| crystal | space group | system | theory | remark | result |
|---|---|---|---|---|---|
| GaN | - | substitutional potassium on the gallium site, spin state with total moment 2 μB for defect charge 0 and 1 μB for defect charge -1 | DD-r2SCAN | the spin is unsure; such values missed their lab check | photon energy of vertical emission on electron capture at charge 0, if radiative 1.52 eV; E_opt (vertical), electron photoionization to the conduction band from charge -1 2.87 eV; Eem for hole capture at q = -1 (vertical, if radiative) 0.82 eV; vertical photoionization energy for hole emission from charge state 0 2.17 eV |
| alpha-quartz SiO2 | #154 | substitutional cadmium on the silicon site, spin state with total moment 1 μB for defect charge +1 and 0 μB for defect charge 0 | DD-r2SCAN | it has rearranged away from the named sites; the same atoms are lower as another defect; such values missed their lab check | photon energy of vertical emission on electron capture at charge +1, if radiative 5.64 eV; E_opt (vertical), electron photoionization to the conduction band from charge 0 8.93 eV; Eem for hole capture at q = 0 (vertical, if radiative) 1.65 eV; vertical photoionization energy for hole emission from charge state +1 4.94 eV |
| monoclinic Ga2O3 | - | interstitial gallium, spin state with total moment 1 μB for defect charge +2 and 0 μB for defect charge +1 | DD-r2SCAN | one charge is never the lowest (negative U); the host also self-traps holes; such values missed their lab check | Eem for hole capture at q = +1 (vertical, if radiative) 2.93 eV; vertical photoionization energy for hole emission from charge state +2 5.43 eV |
| 4H-SiC | #186 | substitutional chromium on the silicon site, at the k site of Si, total magnetic moment 2 μ_B for q = 0 and 3 μ_B for q = -1 | DD-r2SCAN | such values missed their lab check | photon energy of vertical emission on electron capture at charge 0, if radiative 0.59 eV; E_opt (vertical), electron photoionization to the conduction band from charge -1 1.41 eV; Eem for hole capture at q = -1 (vertical, if radiative) 2.09 eV; vertical photoionization energy for hole emission from charge state 0 2.91 eV |
| monoclinic HfO2 | - | oxygen vacancy, O site with 3 Hf ligands, mean bond length 2.08 Å, net spin moment 1 μB when the charge is +1 and 0 μB when it is 0, metastable geometry at charge 0 | HISS | the host also self-traps holes; such values missed their lab check | Eem for hole capture at q = 0 (vertical, if radiative) 3.62 eV; vertical photoionization energy for hole emission from charge state +1 5.83 eV |
| Ge | - | substitutional copper, spin state with total moment 1 μB for defect charge 0 and 2 μB for defect charge -1 | HISS | the spin is unsure; such values missed their lab check | photon energy of vertical emission on electron capture at charge 0, if radiative 0.86 eV; E_opt (vertical), electron photoionization to the conduction band from charge -1 0.94 eV; Eem for hole capture at q = -1 (vertical, if radiative) 0.12 eV; vertical photoionization energy for hole emission from charge state 0 0.20 eV |
| Si | - | vacancy neighboring the hydrogen interstitial, spin state with total moment 0 μB for defect charge +1 and 1 μB for defect charge 0 | HISS | such values missed their lab check | photon energy of vertical emission on electron capture at charge +1, if radiative 1.07 eV; E_opt (vertical), electron photoionization to the conduction band from charge 0 1.31 eV; Eem for hole capture at q = 0 (vertical, if radiative) 0.11 eV; vertical photoionization energy for hole emission from charge state +1 0.36 eV |
| InGaZnO4 | P2/m | vacancy of Zn next to interstitial H, with its cations ordered, net spin 1 μB at charge +2 and 0 μB at charge +1 | HISS | such values missed their lab check | photon energy of vertical emission on electron capture at charge +2, if radiative 1.80 eV; vertical photoionization energy for hole emission from charge state +2 2.24 eV |